Ag6Cd3S3Sb4Se9 in R3, rhombohedral / r2SCANh / theoretical least direct gap: 1.56 eV / theoretical band gap with spin-orbit coupling: 1.52 eV / density: 5.49 g/cm³ / energy above competing phases: 27 meV/atom